Simulation summary

- Ge(001) surface with a 2×1 surface unit cell and Cl termination, reaction AsH3(g) + Cl* → AsH2* + HCl(g) (exchange with a surface group; the two bonds swap partners) at a surface Sn atom next to Ge, slab model with a 2.56 nm² lateral cell: r²SCAN+rVV10 As-Sn distance at the transition state (a bond that the reaction forms) 2.63 Å, H-Cl distance at the transition state (a bond that the reaction forms) 1.86 Å, As-H distance at the transition state (a bond that the reaction breaks) 1.58 Å, Sn-Cl distance at the transition state (a bond that the reaction breaks) 3.77 Å, lower bound on the transition state's imaginary frequency 314 cm-1